Computed values

## wurtzite gallium mononitride (P6_3mc), Li substitutional on Ga next to a Mn substitutional on Ga (Li_Ga–Mn_Ga), charge 0, spin 1, about Cs symmetry, nucleus: Ga with 4 N at 1.92 to 2.03 Å, 3.19 Å from the atom with the most spin, mean of 2 alike
r2SCAN on HSE06 geometries results
remark: the isotropic part lacks core polarization; in a test radical the isotropic part was over 25% off the all-electron value
A_iso(⁶⁹Ga): 28.7 MHz
b(⁶⁹Ga) (axial hf term, A∥ = a + 2b): 2.24 MHz